formula, symmetry, system, functional, remark, result
Ce₅Fe₂B₆, R3̄m, "Nᵢ (q = 0) center, 52-atom cell, μi = μi(pure element)", DFT (PBEsol), -, formation energy -1.62 eV
Ta4Se7S, Pm, -, r²SCAN+D3(BJ), -, ΔHf -0.96 eV per atom
MgFeF₄, C2/c, "(001) facet, 3.6 Å thick", BEEF-vdW, doubtful: it includes the strain energy of another functional's geometry, surface energy 0.49 J/m²
LuSb5TeO12, P1, -, MACE-MPA-0+D3(BJ) (machine-learned potential), -, maximum phonon frequency at Γ (simulation cell) 675.6 cm^-1; excess enthalpy over a mechanical mixture of R3̄ Sb₆TeO₁₂ and R3̄ Lu₆TeO₁₂ 25.04 meV atom⁻¹
Rb₂YScSe₄, P2/m, "Hf_Sc center, substituted fraction x = 1/4", HSE06 hybrid DFT, "doubtful: a missing or small moment may come from starting with too little spin, or none", calculated largest spacing between adjacent energy levels near the Fermi level 2.326 eV; calculated energy gap between occupied and unoccupied states 0.000 eV; total magnetic moment per cell 0.000 μB; maximum spin magnetic moment on a single atom 0.000 μB
Cu₂SnP₂, P3̄m1, "(101̄1) facet, 8.8 Å thick", r²SCAN+D3(BJ), -, work function Φ 4.49 eV
Al5P4Sb, I-4, "neutral Sb vacancy, 40-atom cell, from the pure elements", DFT (PBEsol), -, formation energy 3.48 eV
MgZn₃Si₂O₈, C2, "V_Si (q = 0) center, 28-atom simulation cell", HSE06 hybrid DFT, -, calculated energy gap between occupied and unoccupied states 2.629 eV; total magnetic moment per cell 4 μB; maximum spin magnetic moment on a single atom 0.749 μB
Mg2LaPt, Cmcm, -, PET-OMAD-S (machine-learned potential), -, lowest zone-centre optic mode frequency (negative when imaginary) 69.58 cm^-1
Zr2Si, I4/mcm, "Ir substituting for Zr, 1 in 16", r2SCAN meta-GGA, -, density of states within about 0.4 eV of the Fermi energy 0.552 states/eV per atom
Cu₄In₄Te₃SeS₄, P1, -, PET-OMat-S+D3(BJ) (machine-learned potential), -, B0 59 GPa
CoWP₂, P6₃/mmc, -, HSE06 hybrid DFT, -, calculated bandgap 0.00 eV